First-principles data

Formula & Case & Theory & Average Mo–N(NH₃) bond distance [angstrom] & Mean distance from molybdenum to its oxo oxygen atoms [angstrom] & Average Mo–O(hydroxide) bond length [angstrom] & d_avg(Mo–OH₂) [angstrom] & Number of solute–H···OH₂ hydrogen bonds to the outer waters & nHB accepted from outer-shell waters \\
\hline
[MoO(NH3)(OH)3(H2O)]⁰(aq) & spin-1/2 octahedral complex & B3LYP-D4/C-PCM with 12 explicit outer waters & 2.210 & 1.687 & 1.996 & 2.370 & 6 & 5 \\